Computed values

Calculations on TaCo in Pm-3m with optB88-vdW (remark: not the ground state) yield a total magnetic moment per atom of 0.82 μ_B/atom.

Calculations on ScMnSi in Pnma (on the lattice of ScMnGe) with DFT-HSE06 yield a total magnetic moment per atom of 0.00 μ_B/atom.

With PBEsol+SOC, we obtain for ScCr2AlO6 in R3 a total magnetic moment per atom of 0.60 μ_B/atom.

With optB86b-vdW, we obtain for Mo5CrN6 in C2/m (on the lattice of Hf5CrN6) a total magnetic moment per atom of 0.26 μ_B/atom.

Calculations on Co3AsO8 in R-3m with DFT-PBEsol yield a total magnetic moment per atom of 0.17 μ_B/atom.

Calculations on ordered Sr0.5Ca0.5IrO3 in C2/m with DFT-PBEsol yield a total magnetic moment per atom of 0.04 μ_B/atom.

With DFT-HSE06, we obtain for RuTi2O6 in P312 (+1.5% biaxial strain in the (0001) plane) a total magnetic moment per atom of 0.22 μ_B/atom.

With PBEsol+SOC, we obtain for AgCo5Al6 in Cmmm a total magnetic moment per atom of 0.17 μ_B/atom.

With DFT-PBEsol, we obtain for GdY3Al4O12 in Pm a total magnetic moment per atom of 0.35 μ_B/atom.

With DFT-PBEsol, we obtain for Ni2AuSn in F-43m (on the lattice of Ni2CuSn) a total magnetic moment per atom of 0.00 μ_B/atom.

With optB88-vdW, we obtain for HfTaNb2Ni4Si8 in I4mm (spins ferromagnetic) a total magnetic moment per atom of 0.00 μ_B/atom.

With DFT-PBEsol, we obtain for copper(II) hexafluorozirconate (CuZrF6) in P-31c a total magnetic moment per atom of 0.12 μ_B/atom.